First-principles data

Calculations on rhombohedral KPrO2 [#166] with LDA yield a N(E) within ~0.2 eV of E_F of 2.112 states/eV per atom, a mean Fermi speed of 0.429 10⁵ m/s, a spin polarization around the Fermi energy of 100 % and a largest local spin magnetic moment μ_spin of 1.938 μ_B.
With WC+U, we obtain for tetragonal Ac2CrAlO6 [#123] (remark: not the ground state) a net magnetic moment μ of 0.30 Bohr magnetons per atom.
With PET-OMat-S (machine-learned potential), we obtain for orthorhombic titanium carbide [#65] (remark: without LO-TO splitting) a highest-frequency Γ mode without LO–TO splitting of 523 cm-1.
Calculations on rhombohedral SrBi2TiO6 [#146] (at a pressure of 6 GPa) with r2SCAN yield an average volume per atom of 14.0 Å³ per atom.
Calculations on trigonal Pb5ZnS3Te3 [#156] (constrained to the Pb5CdS3Te3 lattice) with r²SCANh yield a calculated E_gap of 1.23 eV.
Calculations on cubic NaAc2FeS6 [#225] with r²SCAN+rVV10 yield an average volume per atom of 21.4 Å³ per atom.
With SevenNet-l3i5 (machine-learned potential), we obtain for rhombohedral LaInAl2O6 [#155] a lowest zone-center optical phonon frequency (negative if imaginary) of -118.9 cm-1.
Calculations on tetragonal Ti2ZnGa [#123] ((001)-plane biaxial strain: +2.4%) with r2SCAN yield an out-of-plane strain ε_⊥ for the (001) orientation of -3.144 %.